First-principles data

Q: What does ωB97X-D3(BJ) give for gaseous AlH(OMe)2⁺ (doublet, cation of: hydridodimethoxoaluminium)?
A: The lowest Hirshfeld spin population on one methoxo ligand is 0.03 and the highest Hirshfeld spin population on one methoxo ligand is 0.95.

Task: estimate the ωB97X-D3(BJ) result for gaseous GeH(OMe)3⁺ (doublet, cation of: trimethoxygermane).
Answer: lowest Hirshfeld spin population on one methoxo ligand 0.02 and highest Hirshfeld spin population on one methoxo ligand 0.96

Task: estimate the ωB97X-D3(BJ) result for gaseous Ti(C5Me5)(OMe)3⁺ (doublet, cation of: trimethoxo(pentamethylcyclopentadienyl)titanium).
Answer: lowest Hirshfeld spin population on one methoxo ligand 0.00 and highest Hirshfeld spin population on one methoxo ligand 0.06